DFT results

Compound; Space group; System; Theory; Remark; Magnetic moment [μB per atom]
Zr3Mn3Ge2Si; P-62m; -; PBEsol; -; 0.69
Ru3VSi2; P4/mmm, tetragonal; (110) face, 8.2 Å film; HSE06; -; 0.12
FeSrB; P4/nmm, tetragonal; (100) face, 5.5 Å film; r2SCAN; -; 0.57
MnFe2Ni; P-6m2; (11-20) surface, 7.3 Å film; r2SCAN; -; 2.64
Mo2BaF8; Immm, orthorhombic; (010) face, 12.5 Å film; r2SCAN; not the ground state; 0.55
Fe4Rh5Cu; P4/mmm; (101) surface, 5.8 Å film; HSE06; -; 1.97
CoO8Cl2; R-3, rhombohedral; -; r2SCAN+SOC; -; 0.27
NiV2TiSi2; R-3m, rhombohedral; (11-20) face, 5.5 Å film; PBEsol; -; 0.48
VTiO4; -; (010) slab, about 8 Å thick ({100} on the underlying tetragonal axes), with Se for the outermost O; r2SCAN; -; 0.17
CuAgCo2; R-3m, rhombohedral; (11-20) face, 5.2 Å film; PBEsol; -; 0.87
BaEu3H4Cl4; I4mm; -; PBEsol; -; 1.75
Ni5Fe4; -; (100) slab, about 11 Å thick ({110} on the underlying cubic axes), with Co for the outermost Fe; PBEsol; -; 1.49
ReTl2Cl2Br4; C2/m, monoclinic; (110) face, 5.7 Å film; PBEsol+SOC; not the ground state; 0.32
Pd2PtCo3; C2/m, monoclinic; (100) face, 21.9 Å film; PBEsol; -; 1.09
IrFeB; -; (100) slab, about 8 Å thick (on the ordered crystal's own axes), with Mn for the outermost Fe; HSE06; -; 1.10
MnScSi; P4/nmm, tetragonal; (100) face, 9.4 Å film; TM; -; 0.68
CoIr; P-6m2, hexagonal; (11-20) face, 5.3 Å film; r2SCAN; -; 1.35
Cu3FeSb4Te4; Pm, monoclinic; -; HSE06; not the ground state; 0.25
Mn4RhCo3; I4/mmm; -; r2SCAN; -; 2.05
TiCrSiN; R3m, rhombohedral; (11-20) face, 7.2 Å film; PBEsol; doubtful; 0.12
WV3O8; Immm, orthorhombic; -; WC; -; 0.41
Ga2PdCo2IrMn2; P-4m2, tetragonal; -; PBEsol; -; 1.13
Ni2Pt2Co3Fe3; P4mm, tetragonal; -; r2SCAN; -; 1.68
Ni4Co4Mn; -; (100) slab, about 11 Å thick (on the ordered crystal's own axes), with Pd for the outermost Ni; vdW-DF2; -; 1.27
NbV3Te8; R-3m; sheet, 1 layer; r2SCAN+rVV10; -; 0.35
zircon-type VTmO4; -; (110) face, 5.0 Å film; GAM; -; 0.33
Mn4FePtNi4; -; (110) film, about 9 Å thick (on the ordered crystal's own axes), with Cr for the outermost Mn; PBEsol; -; 2.11
Cu3CoSc4; P4/mmm, tetragonal; (110) face, 4.5 Å film; HISS; -; 0.00
CrAuTe2; R-3m, rhombohedral; (11-20) face, 3.9 Å film; PBEsol; -; 0.75
MnSrF6; R-3m, rhombohedral; (11-20) face, 10.7 Å film; r2SCAN+rVV10; -; 0.38
rock salt AmP; -; -; HISS; -; 3.00
FeB4; Pnnm; (001) surface, 6.0 Å film; r2SCAN; -; 0.14